Calculated properties

trigonal Ho2Pr2Co2As5 [P-3m1, #164]; DFT-PBE; E_f -1.09 eV per atom
cubic Ta4AlTe4Se4 [F-43m, #216]; DFT (r2SCAN); E_f -0.71 eV per atom